Task: estimate the DFT-PBEsol result for RbKCaSnO4 (P2/m) (+3% biaxial strain in the (001) plane).
Answer: static dielectric constant 14.0

Task: estimate the DFT-r2SCAN result for Fr2CsK3Cl6 (C2/m).
Answer: static dielectric constant 5.4

Q: What does DFT-PBEsol give for Cs2ScAlTe4 (C2)?
A: The static dielectric constant is 8.6.

Q: What does DFT-PBEsol give for SrSb2SnO6 (R3)?
A: The static dielectric constant is 9.5.

Task: estimate the DFT-r2SCAN result for Rb2CdF2Cl2 (I4/mmm) (at 6 GPa).
Answer: static dielectric constant 5.2

Q: What does DFT-r2SCAN give for monoclinic Cu2SiS3 (-1.5% biaxial strain in the (001) plane)?
A: The static dielectric constant is 9.8.

Q: What does DFT-PBEsol give for Sr3S2Se (P-3m1)?
A: The static dielectric constant is 11.5.

Q: What does DFT-r2SCAN give for orthorhombic BaSi2 (-3% uniaxial strain along [010], other dimensions held) (remark: doubtful)?
A: The static dielectric constant is 17.0.

Q: What does DFT-r2SCAN give for HgZn4Te4S (I-4)?
A: The static dielectric constant is 12.3.

Q: What does DFT-r2SCAN give for K2LiInBr2Cl4 (P1)?
A: The static dielectric constant is 6.3.

Task: estimate the DFT-r2SCAN result for Li6S2Se (I4/mmm) (+1.5% biaxial strain in the (001) plane, other dimensions held).
Answer: static dielectric constant 7.8

Task: estimate the DFT-PBEsol result for cubic perovskite CsMgCl3.
Answer: static dielectric constant 8.6

Q: What does DFT-PBEsol give for VIrGe (F-43m) (remark: doubtful)?
A: The static dielectric constant is 44.3.

Q: What does DFT-r2SCAN give for BiSb3O8 (C2) (+3% biaxial strain in the (001) plane, other dimensions held)?
A: The static dielectric constant is 23.0.

Task: estimate the DFT-PBEsol result for CaWO4 (P2/c).
Answer: static dielectric constant 14.7
As measured, CaWO4 (I41/a) has a static permittivity of 10 (ceramic, microwave frequency).

Task: estimate the DFT-r2SCAN result for Sr2LaTaO6 (R-3).
Answer: static dielectric constant 43.8
Experiment gives Sr(La0.5Ta0.5)O3 (alloy, P21/c) a static permittivity of 27.1 (ceramic, at 8.4 GHz).

Q: What does DFT-PBEsol give for SrBa3S4 (P4/mmm)?
A: The static dielectric constant is 14.7.

Q: What does DFT (LDA) give for GaAlS2 (P-6m2)?
A: The static dielectric constant is 8.6.

Q: What does DFT-PBEsol give for scheelite-type ScVO4 (I41/a) (-1.5% biaxial strain in the (001) plane)?
A: The static dielectric constant is 21.6.

Q: What does DFT-r2SCAN give for Cu3TaS2Te2 (Cmm2) (+1.5% uniaxial strain along [010])?
A: The static dielectric constant is 7.4.

Task: estimate the DFT-PBEsol result for KLiSnS2 (C2/m).
Answer: static dielectric constant 10.7

Q: What does DFT-PBEsol give for monoclinic HfO2 (P21/c) (+2.25% shear strain between [001] and [010])?
A: The static dielectric constant is 18.2.
As measured, unstrained HfO2 (monoclinic, P21/c) has a static permittivity of 17.

Q: What does DFT-PBEsol give for TiO2 (Fd-3m)?
A: The static dielectric constant is 7.2.
In experiments on TiO2 (rutile, P42/mnm), the static permittivity is 85 (ceramic).

Task: estimate the DFT-r2SCAN result for CdIn2SeTe3 (P1).
Answer: static dielectric constant 11.2

Q: What does DFT-PBEsol give for Ca2PtO4 (Imma) (remark: doubtful)?
A: The static dielectric constant is 9.7.

Task: estimate the r2SCAN+D4 result for SrCu2O2 (I41/amd) (+1.6% uniaxial strain along [110], other dimensions held).
Answer: static dielectric constant 13.8

Q: What does DFT-r2SCAN give for Rb2NaAsF6 (Fm-3m)?
A: The static dielectric constant is 9.0.

Q: What does DFT (LDA) give for Bi3O4Cl (P4/mmm)?
A: The static dielectric constant is 32.8.

Q: What does DFT-PBEsol give for SrCaO2 (I41/amd) (+1.5% uniaxial strain along [110])?
A: The static dielectric constant is 26.1.

Q: What does DFT-r2SCAN give for Cs3AsO4 (P63) (on the lattice of Tl3AsO4)?
A: The static dielectric constant is 6.0.

Q: What does DFT-r2SCAN give for Zn2SeTe (I-42d)?
A: The static dielectric constant is 10.2.

Task: estimate the DFT-PBEsol result for MgSnO3 (Imma).
Answer: static dielectric constant 21.7
In the lab, MgSnO3 (phase not stated) shows a static permittivity of 33 (ceramic, 293 K, at 1 MHz).